HfRh8 (I4/mmm) by r2SCAN → nearest neighbours (Rh–Rh) 2.70 Å, nearest neighbours (Hf–Rh) 2.74 Å
SrMgPt (P-62m) by r2SCAN → nearest neighbours (Mg–Pt) 2.83 Å, nearest neighbours (Sr–Pt) 3.14 Å